formula, case, method, remark, result
gaseous InMe(NH2)2⁻, "doublet, anion of: diamido(methyl)indium", ωB97X-D3(BJ), -, q_Hirshfeld(In) 0.13 e; methyl ligand charge (Hirshfeld) -0.34 e; Hirshfeld charge on each NH2 ligand -0.40 e; Hirshfeld spin population on the In atom 0.69; spin population on the CH₃ ligand from Hirshfeld analysis 0.12; ρ_spin(Hirshfeld) per NH₂ ligand 0.09
gaseous InCl2(OtBu)⁺, "doublet, cation of: (tert-butoxo)dichloroindium", ωB97X-D3(BJ), the ion is at best metastable, q_Hirshfeld(In) 0.79 e; Hirshfeld charge q(Cl) per atom -0.12 e; Hirshfeld charge of the tert-butoxy group 0.45 e; Hirshfeld spin population on the In atom 0.01; Hirshfeld spin population per Cl atom 0.01; Hirshfeld-integrated spin density ρ_s on the tert-butoxide group 0.98
gaseous In(MeCp)Me⁻, "singlet, rearranged, anion of: methyl(methylcyclopentadienyl)indium", ωB97X-D3(BJ), -, q_Hirshfeld(In) 0.10 e
gaseous InF⁺, "doublet, cation of: indium monofluoride", ωB97X-D3(BJ), -, q_Hirshfeld(In) 1.21 e; q_Hirshfeld(F) -0.21 e; Hirshfeld spin population on the In atom 0.77; Hirshfeld spin population on the F atom 0.23
gaseous InMe2(tBu), name: (tert-butyl)dimethylindium, ωB97X-D3(BJ), -, q_Hirshfeld(In) 0.57 e; Hirshfeld charge on each CH3 ligand -0.20 e; net Hirshfeld charge on the tert-butyl fragment -0.17 e
gaseous InOI⁺, "doublet, rearranged, cation of: iodooxoindium", ωB97X-D3(BJ), -, q_Hirshfeld(In) 0.73 e; q_Hirshfeld(O) -0.30 e; q_Hirshfeld(I) 0.57 e; Hirshfeld spin population on the In atom 0.01; Hirshfeld spin population on the O atom 0.39; Hirshfeld spin population on the I atom 0.60
gaseous InCl(NMe3)⁻, "doublet, anion of: chloro(trimethylamine)indium", ωB97X-D3(BJ), -, q_Hirshfeld(In) -0.42 e; q_Hirshfeld(Cl) -0.51 e; Hirshfeld charge on the trimethylamine ligand -0.08 e; Hirshfeld spin population on the In atom 0.86; Hirshfeld spin population on the Cl atom 0.04; Hirshfeld spin population on the trimethylamine ligand 0.1
gaseous In(allyl)Me⁺, "singlet, cation of: (allyl)(methyl)indium", ωB97X-D3(BJ), -, q_Hirshfeld(In) 0.90 e; sum of Hirshfeld atomic charges over the allyl ligand 0.09 e; methyl ligand charge (Hirshfeld) 0.02 e
gaseous In(SiH3), name: (silyl)indium, ωB97X-D3(BJ), -, q_Hirshfeld(In) 0.24 e; Hirshfeld charge on SiH3 -0.24 e
gaseous InH2⁻, "singlet, anion of: indium dihydride", ωB97X-D3(BJ), -, q_Hirshfeld(In) -0.42 e; Hirshfeld charge q(H) per atom -0.29 e
gaseous In(vinyl)3⁺, "doublet, cation of: trivinylindium", ωB97X-D3(BJ), -, q_Hirshfeld(In) 0.74 e; least positive Hirshfeld charge on one vinyl ligand -0.02 e; most positive Hirshfeld charge on one vinyl ligand 0.29 e; Hirshfeld spin population on the In atom 0.11; lowest Hirshfeld spin population on one vinyl ligand 0.04; highest Hirshfeld spin population on one vinyl ligand 0.82
gaseous InMeCl⁻, "singlet, anion of: chloro(methyl)indium", ωB97X-D3(BJ), -, q_Hirshfeld(In) -0.07 e; methyl ligand charge (Hirshfeld) -0.41 e; q_Hirshfeld(Cl) -0.53 e
gaseous In(EtCp)Me2, name: (ethylcyclopentadienyl)dimethylindium, ωB97X-D3(BJ), -, q_Hirshfeld(In) 0.56 e; net Hirshfeld charge on the ethylcyclopentadienyl (EtCp) ligand -0.21 e; lowest Hirshfeld charge on a single methyl ligand -0.18 e; max. Hirshfeld charge on one Me ligand -0.17 e
gaseous InCl2(OMe)⁻, "doublet, anion of: dichloro(methoxo)indium", ωB97X-D3(BJ), -, q_Hirshfeld(In) 0.30 e; Hirshfeld charge q(Cl) per atom -0.42 e; sum of Hirshfeld atomic charges over the OCH3 ligand -0.46 e; Hirshfeld spin population on the In atom 0.73; Hirshfeld spin population per Cl atom 0.10; Hirshfeld α − β electron population of the CH3O fragment 0.08
gaseous InFCl2⁻, "doublet, anion of: dichlorofluoroindium", ωB97X-D3(BJ), -, q_Hirshfeld(In) 0.28 e; q_Hirshfeld(F) -0.44 e; Hirshfeld charge q(Cl) per atom -0.42 e; Hirshfeld spin population on the In atom 0.71; Hirshfeld spin population on the F atom 0.07; Hirshfeld spin population per Cl atom 0.11
gaseous InH2(NH3)⁻, "singlet, in loosely held pieces, anion of: amminedihydridoindium", ωB97X-D3(BJ), -, q_Hirshfeld(In) -0.38 e
gaseous InMe(NHMe)⁺, "singlet, cation of: methyl(methylamido)indium", ωB97X-D3(BJ), -, q_Hirshfeld(In) 0.96 e; methyl ligand charge (Hirshfeld) 0.06 e; Hirshfeld charge on the methylamido ligand -0.02 e
gaseous InMe(OH)2, name: dihydroxo(methyl)indium, ωB97X-D3(BJ), -, q_Hirshfeld(In) 0.74 e; methyl ligand charge (Hirshfeld) -0.11 e; partial charge per OH ligand by Hirshfeld partitioning -0.31 e
gaseous InH(NH3), name: amminehydridoindium, ωB97X-D3(BJ), -, q_Hirshfeld(In) 0.09 e; Hirshfeld charge of the lone H atom attached to the central In atom -0.25 e; Hirshfeld partial charge of the ammonia ligand 0.16 e
gaseous InMe2(StBu)⁺, "doublet, cation of: (tert-butanethiolato)dimethylindium", ωB97X-D3(BJ), -, q_Hirshfeld(In) 0.67 e; Hirshfeld charge on each CH3 ligand -0.06 e; Hirshfeld charge on the tert-butanethiolato ligand 0.45 e; Hirshfeld spin population on the In atom 0.02; Hirshfeld spin density on each methyl ligand 0.01; Hirshfeld spin population on the tert-butanethiolato ligand 0.96
gaseous InF3(SMe2), name: (dimethyl sulfide)trifluoroindium, ωB97X-D3(BJ), -, q_Hirshfeld(In) 0.72 e; Hirshfeld charge q(F) per atom -0.37 e; Hirshfeld charge on the dimethyl sulfide ligand 0.39 e
gaseous InCl2(PH3), name: dichloro(phosphine)indium, ωB97X-D3(BJ), -, q_Hirshfeld(In) 0.36 e; Hirshfeld charge q(Cl) per atom -0.31 e; phosphine Hirshfeld charge 0.26 e; Hirshfeld spin population on the In atom 0.70; Hirshfeld spin population per Cl atom 0.12; Hirshfeld fragment spin of the phosphane ligand 0.07
gaseous InCl2(SMe), name: dichloro(methanethiolato)indium, ωB97X-D3(BJ), -, q_Hirshfeld(In) 0.60 e; Hirshfeld charge q(Cl) per atom -0.25 e; Hirshfeld charge on the methanethiolato ligand -0.10 e
gaseous InF(OH)2⁺, "doublet, cation of: fluorodihydroxoindium", ωB97X-D3(BJ), -, q_Hirshfeld(In) 1.10 e; q_Hirshfeld(F) -0.25 e; lowest net charge (Hirshfeld) on an individual hydroxido ligand -0.12 e; highest net Hirshfeld charge of any hydroxido ligand 0.28 e; Hirshfeld spin population on the In atom 0.02; Hirshfeld spin population on the F atom 0.00
gaseous InCl(OEt)⁺, "singlet, cation of: chloro(ethoxo)indium", ωB97X-D3(BJ), the ion is at best metastable, q_Hirshfeld(In) 1.02 e; q_Hirshfeld(Cl) -0.04 e; Hirshfeld charge on the ethoxy ligand 0.02 e
gaseous InH(OiPr)⁺, "singlet, cation of: hydrido(isopropoxo)indium", ωB97X-D3(BJ), -, q_Hirshfeld(In) 0.98 e; Hirshfeld charge of the lone H atom attached to the central In atom 0.00 e; OiPr Hirshfeld charge 0.02 e
gaseous InHF⁺, "singlet, cation of: fluorohydridoindium", ωB97X-D3(BJ), -, q_Hirshfeld(In) 1.19 e; q_Hirshfeld(H) 0.04 e; q_Hirshfeld(F) -0.24 e
gaseous InMe3(NCMe)⁺, "doublet, cation of: (acetonitrile)trimethylindium", ωB97X-D3(BJ), -, q_Hirshfeld(In) 0.67 e; lowest Hirshfeld charge on a single methyl ligand -0.07 e; max. Hirshfeld charge on one Me ligand 0.19 e; Hirshfeld charge on the acetonitrile ligand 0.28 e; Hirshfeld spin population on the In atom 0.12; lowest Hirshfeld ligand spin population ρ_s(CH3) 0.04
gaseous InMe2(SiH3)⁺, "doublet, cation of: dimethyl(silyl)indium", ωB97X-D3(BJ), -, q_Hirshfeld(In) 0.73 e; Hirshfeld charge on each CH3 ligand -0.01 e; Hirshfeld charge on SiH3 0.30 e; Hirshfeld spin population on the In atom 0.23; Hirshfeld spin density on each methyl ligand 0.07; Hirshfeld spin population (N_α − N_β) of the SiH₃ moiety 0.63
gaseous InMe(PH3), name: methyl(phosphine)indium, ωB97X-D3(BJ), -, q_Hirshfeld(In) 0.19 e; methyl ligand charge (Hirshfeld) -0.30 e; phosphine Hirshfeld charge 0.12 e
gaseous InBr3(PMe3)⁻, "doublet, anion of: tribromo(trimethylphosphine)indium", ωB97X-D3(BJ), -, q_Hirshfeld(In) 0.19 e; Hirshfeld charge q(Br) per atom -0.42 e; Hirshfeld charge on the trimethylphosphine ligand 0.07 e; Hirshfeld spin population on the In atom 0.56; Hirshfeld spin population per Br atom 0.14; Hirshfeld spin density on the trimethylphosphine ligand 0.01
gaseous InMe(SiMe3), name: methyl(trimethylsilyl)indium, ωB97X-D3(BJ), -, q_Hirshfeld(In) 0.24 e; methyl ligand charge (Hirshfeld) -0.21 e; Hirshfeld charge on the trimethylsilyl ligand -0.04 e; Hirshfeld spin population on the In atom 0.70; spin population on the CH₃ ligand from Hirshfeld analysis 0.10; Hirshfeld spin population on the trimethylsilyl ligand 0.20